We ran GGA-PBE on a Sc4AlN5(100) slab [C2/m] (d_slab = 4.5 Å) and found that its work function is 3.50 eV.
When a W2MoSi6(001) slab [C222] (d_slab = 6.6 Å) is calculated with LDA, the work function is 4.47 eV.
We ran GGA-PBEsol on the (100) surface of Ta5Nb [P2/m] (11.3 Å film) and found that its work function is 4.07 eV.
As measured, HfN (Fm-3m) has a work function of 3.7 eV. We ran GGA-PBEsol on a rock-salt hafnium nitride(001) slab [Fm-3m] (d_slab = 13.6 Å) and found that its work function is 2.33 eV.
We ran GGA-PBE on a PdAuCu2Sn2(100) slab [I4mm] (d_slab = 4.0 Å) and found that its work function is 4.30 eV.
We ran rVV10 on an ultrathin sheet of Fe2SSe [P2_1/m] (layer count 3) (remark: doubtful) and found that its work function is 4.69 eV.
When an ultrathin sheet of CuAlPBr [R3m] (1 layer thick) is calculated with LDA (remark: doubtful), the work function is 4.51 eV.
We ran r²SCAN+rVV10 on the Bi_Sn defect (next to 2 S and 4 Se) in a sheet of Sn2GeSSe5 (site fraction 1/6) (remark: doubtful) and found that its work function is 6.19 eV.